K2TiBr6 [I4/m] by r2SCAN => median ħω of optical transitions 5.630 eV
La4NiPdN4 [Cmmm] by r2SCAN => cell length a 5.293 angstrom, cell length b 12.49 angstrom, lattice constant c 5.287 angstrom, density 7.381 g cm⁻³, mean nearest-neighbor separation 2.155 angstrom